Simulation summary

| Compound | Symmetry | Case | Theory | Remark | ε(0) |
|---|---|---|---|---|---|
| monoclinic ZnSiPSb | Cc | ε_biax = +0.75% in the (001) plane | r²SCAN | doubtful | 13.7 |
| monoclinic In2B2O4SeS | Cm | - | GGA-PBEsol | - | 12.1 |
| monoclinic calcium dioxide (CaO2) | C2/c | +3% uniaxial strain parallel to [010] | r²SCAN | - | 9.1 |
| Mo3WO12 | P1 | -3% biaxial strain in the (001) plane | GGA-PBEsol | - | 35.7 |
| triclinic ScZn2SbS3O3 | P1 | - | r²SCAN | - | 19.0 |
| monoclinic Mg3Cd3HfO8 | C2/m | - | GGA-PBEsol | doubtful | 23.9 |
| BaCa3Se4 | P4/mmm | at 2 GPa | r²SCAN | - | 13.2 |
| Ba3MoO6 | C2/m | +1% biaxial strain in the (010) plane | GGA-PBEsol | - | 39.6 |
| tetragonal KCl2F | P4/mmm | - | r²SCAN | doubtful: two programs disagree under PBEsol | 14.4 |
| orthorhombic YAgSSe | Cmm2 | - | r²SCAN+D3(BJ)-ATM | - | 16.9 |
| ScGa4AlP6 | P3m1 | - | r²SCAN | - | 11.7 |
| orthorhombic barium indium oxide (Ba2In2O5) | Ima2 | - | r²SCAN | - | 14.3 |